We ran HSE06 ΔSCF on r2SCAN+rVV10 geometries on an Al atom (bonded to 3 Cl, and to F of the surface) of intact adsorbed AlCl3 on fluorinated MgO(111), with 13.1 bridging F per nm² (θ = 1.09 nm⁻²) (remark: its lab check passed, but had no case like this; its calibration, in a metal, may not carry over) and found that its Al 2p3/2 binding energy (referenced to the vacuum level of the adsorbate-free surface, calibrated to one measured line) is 80.78 eV. When (Ca, Si)-codoped w-Al₀.₆₇Sc₀.₃₃N with Ca on 2.08% and Si on 2.08% of cation sites (cell and ions relaxed to zero stress, one Al₃₀Sc₁₆SiCaN₄₈ SQS cell, single ferroelectric domain) is calculated with r2SCAN+rVV10 (remark: not checked against measurements), the elastic modulus C11 is 303 GPa, the elastic modulus C12 is 147 GPa, the elastic modulus C13 is 133 GPa, the elastic modulus C33 is 207 GPa and the elastic modulus C44 is 99 GPa. When the gas-phase electron-impact dissociative ionization AsCl₂ + e⁻ → Cl⁺ + AsCl + 2e⁻ is calculated with ωB97M-V//ωB97X-D3(BJ) (remark: not checked against measurements), the 0 K thermochemical threshold energy is 16.16 eV. We ran B2GP-PLYP-D3(BJ)//ωB97X-D3(BJ) on gaseous NCl2 (name: nitrogen dichloride) (remark: not checked against measurements) and found that its ionization energy without geometry relaxation is 10.16 eV, its adiabatic ionisation energy is 10.00 eV, its E(neutral) − E(anion) with both at the neutral equilibrium geometry is 1.59 eV, its electron affinity (adiabatic, anion in loosely held pieces) is 2.15 eV and its anion VDE (anion is a weakly bound complex of fragments) is 4.03 eV. We ran HSE06 on r2SCAN geometries on an In atom (bonded to 6 O at 2.07 to 2.36 Å) in amorphous In-Ga-Zn oxide (In:Ga:Zn = 2:1:3) (defect-free, quenched sample 1) (remark: such values missed their lab check, which had only other elements; a learned potential made the glass) and found that its nuclear quadrupole interaction constant C_Q(¹¹⁵In) is -232 MHz. We ran ωB97M-V//ωB97X-D3(BJ) on the gas-phase dissociation GeCl3(acac)⁻ → GeCl3 + acac⁻ (acac: acetylacetonato) (remark: not checked against measurements) and found that its reaction energy for dissociation at 0 K is 1.68 eV. We ran a collision-limit estimate on CCSD(T)//PBE0-D3(BJ) on the gas-phase reaction SiH3(OEt) → SiH3 + OEt (remark: not checked against measurements) and found that its upper limit of log10 k∞ (k∞ in s⁻¹) at 200 °C is -32.1, its upper limit of log10 k∞ (k∞ in s⁻¹) at 300 °C is -23.2 and its upper limit of log10 k∞ (k∞ in s⁻¹) at 400 °C is -16.9. We ran PBE0-D3(BJ)//ωB97X-D3(BJ) on the reactant complex of the gas-phase reaction Al(CH3CH(CH3)O)(CH3)2 + cyclo[OSiH2OSiH2] → Al(OSiH2OSiH2OCH(CH3)2)(CH3)2 (singlet; second reactant: a molecular model of a siloxane ring of two Si; surface modeled: silica) (remark: not checked against measurements) and found that its ΔH(298 K) relative to separated reactants is -95.4 kJ/mol.